Calculated properties

transition-state theory on r2SCAN+rVV10 run on bare Cu(111) slab, reaction RuO4 → RuO3* + O* at a full inhibitor layer of hexafluoroacetylacetone (enol) (bound by Hhfac → C5HO2F6* + ½ H2; 2.7 per nm²), less one molecule per cell,, 1.48 nm² supercell, gas pressure 10 Pa (remark: not checked against measurements; an unconfirmed saddle; the inhibitors move aside, over an unknown barrier; the product can fall back, so it assumes a further step that takes 1 s; with estimated vibrations) finished: log10(r_net / s⁻¹) per site at 150 °C, competing reactions neglected = -5.7, log10(r_net / s⁻¹) per site at 250 °C, competing reactions neglected = -4.5, log10(r_net / s⁻¹) per site at 350 °C, competing reactions neglected = -3.6
transition-state theory on optB88-vdW//r2SCAN+rVV10 run on bare W(110), reaction HfCl4 → HfCl3* + Cl* at a full inhibitor layer of trimethoxy(phenyl)silane (bound by SiPh(OMe)3 → SiC9H13O3* + ½ H2; 1.3 per nm²), less one molecule per cell,, 1.48 nm² cell, gas at 10 Pa (remark: not checked against measurements; the product can fall back, so it assumes a further step that takes 1 s; with estimated vibrations) finished: log10(r_net / s⁻¹) per site at 150 °C, competing reactions neglected = -0.1, log10(r_net / s⁻¹) per site at 250 °C, competing reactions neglected = 0.0, log10(r_net / s⁻¹) per site at 350 °C, competing reactions neglected = 0.1
transition-state theory on HSE06-D3(BJ)//r2SCAN+rVV10 run on amorphous Al2O3 film surface with an areal OH density of 7.2/nm², reaction [C6H6N]* + Mo(PhEt)2 → [C6H6N]Mo(PhEt)* + PhEt (Mo(PhEt)2 = bis(ethylbenzene)molybdenum) at a full inhibitor layer of aniline (bound by aniline + OH* → C6H6N* + H2O; 4.5 per nm²), 1.11 nm² supercell, gas pressure 10 Pa (remark: not checked against measurements; crowded by its periodic images; from a constrained structure, not a true saddle; one patch of a glass that a learned potential made; the slab has a lower form; with estimated vibrations) finished: log10(r_net / s⁻¹) per site at 150 °C, competing reactions neglected = -46.9, log10(r_net / s⁻¹) per site at 250 °C, competing reactions neglected = -38.4, log10(r_net / s⁻¹) per site at 350 °C, competing reactions neglected = -32.6
transition-state theory on HSE06-D3(BJ)//r2SCAN+rVV10 run on amorphous SiO2 film surface with an areal OH density of 4.1/nm², reaction O-H* + Mo(PhEt)2 → O-Mo(PhEt)(PhEt·H)* (Mo(PhEt)2 = bis(ethylbenzene)molybdenum) at a full inhibitor layer of trimethoxy(propyl)silane (bound by Si(nPr)(OMe)3 + H* → SiC5H13O2* + CH4O; 2.8 per nm²), less one molecule per cell,, 1.45 nm² supercell, gas pressure 10 Pa (remark: not checked against measurements; a spectator ligand has slipped on or left its metal; an unconfirmed saddle; one patch of a glass that a learned potential made; the product can fall back, so it assumes a further step that takes 1 s; the slab has a lower form; with estimated vibrations) finished: log10(r_net / s⁻¹) per site at 150 °C, competing reactions neglected = -22.4, log10(r_net / s⁻¹) per site at 250 °C, competing reactions neglected = -21.1, log10(r_net / s⁻¹) per site at 350 °C, competing reactions neglected = -20.2
transition-state theory on rev-vdW-DF2//r2SCAN+rVV10 run on β-Si3N4(0001) with 6.0 OH and 6.0 NH per nm², carrying the product of O-H* + Ru(tmm)(CO)3 → O-Ru(CO)3(tmm·H)*, reaction Ru(CO)3(tmm·H)* + H2 → RuH(CO)3* + tmm·H2, 1.50 nm² supercell, gas pressure 10 Pa (remark: not checked against measurements; the slab has a lower form; with estimated vibrations) finished: log10(r_net / s⁻¹) per site at 150 °C, competing reactions neglected = -11.1, log10(r_net / s⁻¹) per site at 250 °C, competing reactions neglected = -8.4, log10(r_net / s⁻¹) per site at 350 °C, competing reactions neglected = -6.6, log10(r_net / s⁻¹) per site at 450 °C, competing reactions neglected = -5.3
transition-state theory on rev-vdW-DF2//r2SCAN+rVV10 run on bare Ru(0001) slab, reaction [C4H7O]* + Ru(PhEt)(Et-chd) → [C4H7O]Ru(PhEt)* + Et-chd (Ru(PhEt)(Et-chd) = (1-ethyl-1,4-cyclohexadiene)(ethylbenzene)ruthenium) at a full inhibitor layer of butanal (bound by butanal → C4H7O* + ½ H2; 3.8 per nm²), less one molecule per cell,, 1.57 nm² supercell, gas pressure 10 Pa (remark: not checked against measurements; a spectator ligand has slipped on or left its metal; from a constrained structure, not a true saddle; with estimated vibrations) finished: log10(r_net / s⁻¹) per site at 150 °C, competing reactions neglected = -12.3, log10(r_net / s⁻¹) per site at 250 °C, competing reactions neglected = -10.0, log10(r_net / s⁻¹) per site at 350 °C, competing reactions neglected = -8.4
transition-state theory on ωB97M-V//r2SCAN+rVV10 run on amorphous Ta2O5 film surface with an areal OH density of 4.7/nm², reaction C3H9OSi* + H2 → C3H10OSi + H* at a full inhibitor layer of (dimethylamino)trimethylsilane (bound by SiMe3(NMe2) + H* → SiC3H9* + C2H7N; 3.9 per nm²), 1.27 nm² supercell, gas pressure 10 Pa (remark: r2SCAN+rVV10 missed its lab check on layers' densities and losses; one patch of a glass that a learned potential made; the loss may only thin the layer; the slab has a lower form) finished: log10(r_net / s⁻¹) per site at 150 °C, competing reactions neglected = -18.7, log10(r_net / s⁻¹) per site at 250 °C, competing reactions neglected = -14.6, log10(r_net / s⁻¹) per site at 350 °C, competing reactions neglected = -11.9, log10(r_net / s⁻¹) per site at 450 °C, competing reactions neglected = -9.9
transition-state theory on r2SCAN+rVV10 run on pristine (100) surface of TiN, reaction [C2H5O]* + HfCl4 → Cl* + [C2H5O]HfCl3 at a full inhibitor layer of ethanol (bound by EtOH → C2H5O* + ½ H2; 6.7 per nm²), less one molecule per cell,, 1.78 nm² supercell, gas pressure 10 Pa (remark: not checked against measurements; from a constrained structure, not a true saddle; in the adsorbed product the ligand only bridges to the surface; the constraint may raise the top; the products lie above the transition state; with estimated vibrations) finished: log10(r_net / s⁻¹) per site at 150 °C, competing reactions neglected = 2.9, log10(r_net / s⁻¹) per site at 250 °C, competing reactions neglected = 2.4, log10(r_net / s⁻¹) per site at 350 °C, competing reactions neglected = 2.0
transition-state theory on r2SCAN+rVV10 run on amorphous HfO2 with 6.7 OH per nm², carrying the product of O-H* + RuO4 → O-RuO3(OH)*, reaction RuO3(OH)* + H2 → RuHO2(OH)2*, 1.19 nm² supercell, gas pressure 10 Pa (remark: not checked against measurements; its electronic state is in doubt; one patch of a glass that a learned potential made; other bonds change too; the product can fall back, so it assumes a further step that takes 1 s; with estimated vibrations) finished: log10(r_net / s⁻¹) per site at 150 °C, competing reactions neglected = -17.4, log10(r_net / s⁻¹) per site at 250 °C, competing reactions neglected = -13.5, log10(r_net / s⁻¹) per site at 350 °C, competing reactions neglected = -10.9, log10(r_net / s⁻¹) per site at 450 °C, competing reactions neglected = -10.0
transition-state theory on HSE06-D3(BJ)//r2SCAN+rVV10 run on Cl-terminated Si(100)-(2×1), one Cl per surface dimer atom, reaction Mo(CO)6 → Mo(CO)5* + CO, 1.18 nm² supercell, gas pressure 10 Pa (remark: r2SCAN+rVV10 missed its lab check on sticking probabilities) finished: log10(r_net / s⁻¹) per site at 150 °C, competing reactions neglected = -13.1, log10(r_net / s⁻¹) per site at 250 °C, competing reactions neglected = -10.4, log10(r_net / s⁻¹) per site at 350 °C, competing reactions neglected = -8.6, log10(r_net / s⁻¹) per site at 450 °C, competing reactions neglected = -7.2
transition-state theory on r2SCAN+rVV10 run on bare Mo(110) slab, reaction Hf(NMe2)4 → C8H23HfN4* + H* (by C-H scission; Hf(NMe2)4 = tetrakis(dimethylamido)hafnium) at a full inhibitor layer of 3-hexyne (bound by hexyne → C6H9* + ½ H2; 3.3 per nm²), less one molecule per cell,, 1.54 nm² supercell, gas pressure 10 Pa (remark: not checked against measurements; assumes that the H is carried off; with estimated vibrations) finished: log10(r_net / s⁻¹) per site at 150 °C, competing reactions neglected = -1.8, log10(r_net / s⁻¹) per site at 250 °C, competing reactions neglected = -2.6, log10(r_net / s⁻¹) per site at 350 °C, competing reactions neglected = -3.2
transition-state theory on optB88-vdW//r2SCAN+rVV10 run on clean (001) surface of C54-type TiSi2, reaction Mo(cht)(CO)3 → Mo(cht)(CO)2* + CO* (Mo(cht)(CO)3 = tricarbonyl(cycloheptatriene)molybdenum), 1.57 nm² supercell, gas pressure 10 Pa (remark: r2SCAN+rVV10 missed its lab check on sticking probabilities; a lower, reacted state exists; a structure isn't fully relaxed; includes a rearrangement of the surface; its electronic state is in doubt; other bonds change too; the adsorbed molecule has a nearly broken bond; the product can fall back, so it assumes a further step that takes 1 s; the slab has a lower form) finished: log10(r_net / s⁻¹) per site at 150 °C, competing reactions neglected = 1.2, log10(r_net / s⁻¹) per site at 250 °C, competing reactions neglected = 1.1, log10(r_net / s⁻¹) per site at 350 °C, competing reactions neglected = 1.0, log10(r_net / s⁻¹) per site at 450 °C, competing reactions neglected = 0.9
transition-state theory on rev-vdW-DF2//r2SCAN+rVV10 run on amorphous MoO3 slab with a surface OH density of 4.1 per nm², modeling the native oxide on molybdenum, reaction O-H* + HfCl4 → O-HfCl3* + HCl at a full inhibitor layer of butanethiol (bound by BuSH + OH* → C4H9S* + H2O; 4.1 per nm²), less one molecule per cell,, 1.46 nm² supercell, gas pressure 10 Pa (remark: not checked against measurements; from a constrained structure, not a true saddle; one patch of a glass that a learned potential made; the products lie above the transition state; the separated products may be too high; with estimated vibrations) finished: log10(r_net / s⁻¹) per site at 150 °C, competing reactions neglected = 3.6, log10(r_net / s⁻¹) per site at 250 °C, competing reactions neglected = 3.5, log10(r_net / s⁻¹) per site at 350 °C, competing reactions neglected = 3.3
transition-state theory on rev-vdW-DF2//r2SCAN+rVV10 run on Cu2O(100) model of the Cu native oxide, with 5.6 bridging OH sites per nm², reaction C4H12NOSi* + H* → C4H13NOSi at a full inhibitor layer of bis(dimethylamino)dimethylsilane (bound by SiMe2(NMe2)2 + H* → SiC4H12N* + C2H7N; 1.4 per nm²), 1.43 nm² surface unit cell (remark: r2SCAN+rVV10 missed its lab check on layers' densities and losses; a higher saddle may lie on the way; its electronic state is in doubt; the saddle may be that of another motion) finished: log10(r_net / s⁻¹) per site at 150 °C, competing reactions neglected = -17.7, log10(r_net / s⁻¹) per site at 250 °C, competing reactions neglected = -10.6, log10(r_net / s⁻¹) per site at 350 °C, competing reactions neglected = -5.8, log10(r_net / s⁻¹) per site at 450 °C, competing reactions neglected = -2.4